DFT results

formula; space group; method; volume [Å³ per atom]
Bi3InTl2; P4/mmm; optB88-vdW; 32.7